First-principles data

We ran MS-PBEl on the Bi_Te defect in Mo2ReS5Te (space group Cm, #8) (site fraction 1/4) and found that its density of states N(E) averaged over approximately E_F ± 0.4 eV is 0.263 states/eV per atom. We ran PBEsol on the N_O defect (site 6 of 7) in BaMn3O6 (space group C2/m, #12) (site fraction 1/24) (remark: not the ground state) and found that its density of states N(E) averaged over approximately E_F ± 0.4 eV is 0.387 states/eV per atom, its spin polarization near E_F is -14.43 %, its total magnetic moment per cell is 39.14 μ_B and its maximum atom-resolved spin moment is 3.066 μ_B. We ran HSE06 on Y8BTe4Se3 (space group R-3m) and found that its density of states N(E) averaged over approximately E_F ± 0.4 eV is 0.293 states/eV per atom. When Ge substituting for Ga in Sr2RuGa6 (space group P-3) (1 in 18) is calculated with r²SCAN+SOC, the density of states N(E) averaged over approximately E_F ± 0.4 eV is 0.396 states/eV per atom. When the W_Mo defect (site 1 of 2) in TaMo3Se6Te2 (space group P-6m2, #187) (site fraction 1/12) is calculated with HSE06+D3(BJ) (remark: doubtful: the cells may differ in a second way, such as a distortion that only some of them made, so their differences needn't come from the stated change), the density of states N(E) averaged over approximately E_F ± 0.4 eV is 0.182 states/eV per atom. We ran r²SCAN+D3(BJ) on the N_i (q = 0) defect in Pt2SnBi (space group P-6m2, #187) (supercell size: 32 atoms) and found that its density of states N(E) averaged over approximately E_F ± 0.4 eV is 0.379 states/eV per atom. We ran HSEsol on NbPtAg4 (space group P2/m, #10) and found that its density of states N(E) averaged over approximately E_F ± 0.4 eV is 0.491 states/eV per atom. When the Nb_Ti defect in Sr3Ti2RuO9 (space group Cmmm, #65) (site fraction 1/4) is calculated with HSE06, the density of states N(E) averaged over approximately E_F ± 0.4 eV is 0.010 states/eV per atom, the total magnetic moment per cell is 3 μ_B and the maximum atom-resolved spin moment is 1.069 μ_B. When the V_Sn (q = 0) defect in ordered RuGe0.5Sn0.5 (space group P4/mmm, #123) (supercell size: 32 atoms) is calculated with HSE06, the density of states N(E) averaged over approximately E_F ± 0.4 eV is 0.236 states/eV per atom. We ran PBEsol on Al substituting for In in InGa2Sb3 (space group C2) (1 in 6) and found that its density of states N(E) averaged over approximately E_F ± 0.4 eV is 0.381 states/eV per atom. When the W_Rh (q = 0) defect (site 1 of 2) in MgWRh6 (space group P4/mmm, #123) (supercell size: 32 atoms) is calculated with HSE06, the density of states N(E) averaged over approximately E_F ± 0.4 eV is 0.515 states/eV per atom. When La4Ni3O8 (space group I4/mmm) is calculated with r2SCAN (remark: doubtful: two programs disagree under PBEsol), the density of states N(E) averaged over approximately E_F ± 0.4 eV is 0.192 states/eV per atom. When IrRh6Co7 (space group P3m1, #156) is calculated with HSE06, the density of states N(E) averaged over approximately E_F ± 0.4 eV is 0.575 states/eV per atom, the spin polarization near E_F is -15.81 % and the maximum atom-resolved spin moment is 2.316 μ_B. We ran N12 on the Zn_Pd defect in PdNi3GeSi (space group P3m1, #156) (site fraction 1/6) and found that its density of states N(E) averaged over approximately E_F ± 0.4 eV is 0.478 states/eV per atom. We ran HSE06 on TiAl3N4 (space group I4/mmm) and found that its density of states N(E) averaged over approximately E_F ± 0.4 eV is 0.221 states/eV per atom. We ran r2SCAN on the V_Sn (q = 0) defect in Sr3Ru4Sn4 (space group I-42m, #121) (supercell size: 33 atoms) and found that its density of states N(E) averaged over approximately E_F ± 0.4 eV is 0.679 states/eV per atom. When the Cr_Mo defect (site 4 of 5) in ordered W0.375Mo0.625 (space group Pmm2, #25) (5% Cr-doped) is calculated with PBEsol, the density of states N(E) averaged over approximately E_F ± 0.4 eV is 0.598 states/eV per atom. We ran r2SCAN on L12 AuCu3 and found that its density of states N(E) averaged over approximately E_F ± 0.4 eV is 0.275 states/eV per atom. When the Ge_Cu defect in Cu3Au-type PdCu3 (site fraction 1/24) is calculated with PBEsol, the density of states N(E) averaged over approximately E_F ± 0.4 eV is 0.311 states/eV per atom. When the Cu_i (q = 0) defect in B27 YCu (supercell size: 32 atoms) is calculated with PBEsol, the density of states N(E) averaged over approximately E_F ± 0.4 eV is 0.785 states/eV per atom. We ran HSE06 on the Ca_Sc (q = 0) defect in CaSc2In9 (space group P4/mmm, #123) (supercell size: 24 atoms) and found that its density of states N(E) averaged over approximately E_F ± 0.4 eV is 0.397 states/eV per atom. When a neutral Pt vacancy (8-fold site) in Ca2TaPt3Ge4 (space group P-4m2) (30-atom cell) is calculated with r²SCAN-L, the density of states N(E) averaged over approximately E_F ± 0.4 eV is 0.441 states/eV per atom. When a neutral Ga-on-Hf antisite in Hf3Zr7Ga3Sb3 (space group P-62m) (32-atom cell) is calculated with HSEsol, the density of states N(E) averaged over approximately E_F ± 0.4 eV is 0.480 states/eV per atom. We ran r2SCAN on the Ni_Au defect in CuAuO2 (space group I4122, #98) (site fraction 1/8) and found that its density of states N(E) averaged over approximately E_F ± 0.4 eV is 0.483 states/eV per atom. We ran r2SCAN on a neutral H interstitial in WMo (space group P4/nmm) (32-atom cell) and found that its density of states N(E) averaged over approximately E_F ± 0.4 eV is 0.538 states/eV per atom. We ran r²SCAN+rVV10 on the Mn_Al defect in L12 trinickel aluminide (site fraction 1/8) and found that its density of states N(E) averaged over approximately E_F ± 0.4 eV is 0.618 states/eV per atom, its spin polarization near E_F is -42.83 %, its total magnetic moment per cell is 12.26 μ_B and its maximum atom-resolved spin moment is 3.656 μ_B. When a neutral Pd vacancy (site 1 of 3) in Ca2MgPd4Sb3 (space group P-4m2) (30-atom cell) is calculated with GAM, the density of states N(E) averaged over approximately E_F ± 0.4 eV is 0.497 states/eV per atom. We ran optPBE-vdW on the V_Si (q = 0) defect in BaZnAlSi2 (space group I-4m2, #119) (supercell size: 25 atoms) and found that its density of states N(E) averaged over approximately E_F ± 0.4 eV is 0.350 states/eV per atom. We ran LDA on the Ni_Co defect in CoAuSn6 (space group R-3, #148) (site fraction 1/4) and found that its density of states N(E) averaged over approximately E_F ± 0.4 eV is 0.488 states/eV per atom. When a neutral Sc vacancy in Sc2IrCu (space group P4/mmm) (32-atom cell) is calculated with r2SCAN, the density of states N(E) averaged over approximately E_F ± 0.4 eV is 0.539 states/eV per atom. We ran PBEsol on RhAl3 (space group P63/mmc, #194) and found that its density of states N(E) averaged over approximately E_F ± 0.4 eV is 0.223 states/eV per atom. We ran rSCAN on ordered Zr1.5Ti1.5Ir (space group R32, #155) and found that its density of states N(E) averaged over approximately E_F ± 0.4 eV is 1.153 states/eV per atom.